Simulation summary

At the PET-MAD-S 1.6 (machine-learned potential) level, a (11-20)-oriented SnSiGe₂ surface (No. 160) (8.4 Å film, hydrogen-capped) shows a surface energy relative to the bulk and H2 molecules of 0.328 J/m². According to r2SCAN, a (0001)-oriented surface of 4H diamond (C) (No. 194) (16.5 Å film, hydrogen-capped) has a surface energy relative to the bulk and H2 molecules of -1.014 J/m². According to PBEsol, the (110) surface of SnGe (F-43m) (11.0 Å film, hydrogen-capped) (remark: doubtful: it includes the strain energy of another functional's geometry) has a surface energy relative to the bulk and H2 molecules of 0.425 J/m². According to r2SCAN+rVV10, a (110)-oriented Ge surface (18.3 Å film, hydrogen-capped) (remark: doubtful: it includes the strain energy of another functional's geometry) has a surface energy relative to the bulk and H2 molecules of 0.446 J/m². At the PBE+rVV10L level, a (110)-oriented zinc-blende SiGe surface (No. 216) (15.8 Å film, hydrogen-capped) (remark: doubtful: it includes the strain energy of another functional's geometry) shows a surface energy relative to the bulk and H2 molecules of 0.345 J/m². According to PBEsol, the (100) surface of Sn2SiGe3 (Imm2) (4.2 Å film, hydrogen-capped) has a surface energy relative to the bulk and H2 molecules of 0.339 J/m². According to PW91, a (110)-oriented SnGeSi surface (No. 12) (7.9 Å film, hydrogen-capped) (remark: doubtful: it includes the strain energy of another functional's geometry) has a surface energy relative to the bulk and H2 molecules of 0.411 J/m². At the PBEsol level, a (100)-oriented Si₃GeSn₂ surface (No. 119) (8.3 Å film, hydrogen-capped) shows a surface energy relative to the bulk and H2 molecules of 0.264 J/m².